Computed values

Compound, Space group, Method, Result
Mg2Al2FeS6, C2/m, PET-OMat-S (machine-learned potential), Voigt–Reuss–Hill shear modulus 45.50 GPa; Hill-averaged Young's modulus 113.8 GPa; Poisson's ratio (Voigt–Reuss–Hill average) 0.251; vL (polycrystal) 6.861 km/s; polycrystalline transverse sound velocity 3.956 km/s; θD from the mean sound velocity 497.0 K
monoclinic Ag2Au6BiSb, #5, PET-OMAD-S (machine-learned potential), Voigt–Reuss–Hill shear modulus 12.79 GPa; Hill-averaged Young's modulus 37.00 GPa; Poisson's ratio (Voigt–Reuss–Hill average) 0.446; vL (polycrystal) 2.928 km/s; polycrystalline transverse sound velocity 0.913 km/s; θD from the mean sound velocity 116.6 K
rhombohedral Ti2NiAl3, #166, MACE-MPA-0 (machine-learned potential), Voigt–Reuss–Hill shear modulus 77.68 GPa; Hill-averaged Young's modulus 194.2 GPa; c11 228.6 GPa; c12 68.77 GPa; c13 82.34 GPa; c33 244.8 GPa
tetragonal Sc5HfAg4, #123, PET-OMat-S (machine-learned potential), Voigt–Reuss–Hill shear modulus 31.17 GPa; Hill-averaged Young's modulus 82.45 GPa; c11 105.8 GPa; c12 60.12 GPa; c13 67.07 GPa; c33 97.71 GPa